crystal  space group  method  remark  result
ZnGa2S2Te2  #5  LDA  without LO-TO splitting  maximum zone-center phonon frequency (no LO-TO splitting) 330 cm⁻¹
InGa2Al3P6  #156  r²SCAN  -  a-axis length 3.905 Å; c 19.34 Å; volumetric mass density 3.389 g cm⁻³; average nearest-neighbor distance 2.383 Å